Calculated properties

[rev-vdW-DF2] HCHO adsorbed on Pt(111) (remark: this method missed its lab check): adsorption energy (negative if bound) = -0.72 eV, formation energy (against CH4(g), H2O(g) and H2(g)) = 1.62 eV
[scalar-relativistic r2SCAN] Si–Sb pair (neutral atoms, isolated), lowest electronic state found, classical scattering, repulsive part of the potential, Si projectile on a stationary Sb target, lab-frame energy (remark: not checked against measurements; the basis may hold a barely bound electron too tightly): nuclear stopping cross section (at 3692 eV) = 665 eV Å²
[rev-vdW-DF2] Cu filling a single Ni vacancy 0.7 Å beneath the δ-Ni2Si(100) surface with Ni termination, lattice parameters b < a < c (remark: this method missed its lab check on pure metals): segregation energy (from the like site 3.8 Å deep, negative if this site is favored) = -0.41 eV
[optB86b-vdW on r2SCAN geometries] hexagonal WC (P-6m2, no. 187), Mn diffusing by the vacancy mechanism, W-site substitutional–vacancy pair, vacancy also on the W site: magnetic moment of Mn (in the lowest state) = 0.74 μB